Simulation summary

We ran r2SCAN on vacant O site in a stack of non-crystalline Al2O3 between W(110) contacts (distance to the outermost electrode plane 3.7 Å, interface 1, in am-Al2O3, coordination 3 Al, sheet density 8.8×10¹³ cm⁻²) (remark: one site in one model) and found that its minimum Al-Al distance across the vacant site is 2.69 Å.